Computed values

| formula | symmetry | case | theory | remark | electron affinity [eV] | measured |
|---|---|---|---|---|---|---|
| BaS2(010) slab | C2/c, no. 15 | 4.8 Å thick film | PBE+D4 | - | 3.43 | - |
| As2GaLiNa2(110) slab | Cmce, no. 64 | 13.9 Å thick film | PBE+D3(BJ) | - | 3.42 | - |
| Ga2SeTe | Cm, no. 8 | nanosheet, 3-layer | r²SCAN+D3(BJ) | doubtful | 4.00 | - |
| In2NAs | Pmn21 | (100) surface, 7.8 Å film | GGA-PBEsol | - | 4.29 | - |
| příbramite (CuSbSe2) | Pnma, no. 62 | (010) surface plane, 4.0 Å thick film | r²SCAN | - | 4.33 | CuSbSe2 (Pnma): electron affinity 3.84 eV (hydrazine solution-processed film, from valence band edge plus gap) |
| BP | - | slab model of the (110) surface, roughly 10 Å in thickness, outermost P sites occupied by N | GGA-PBE | - | 4.19 | - |
| Bi3SbTe6 | Cm | sheet, 1 layer | PBE+D3(BJ) | - | 4.31 | - |
| Cu2KO4Rb(010) slab | Amm2, no. 38 | 11.7 Å thick film | PW91 | - | 3.45 | - |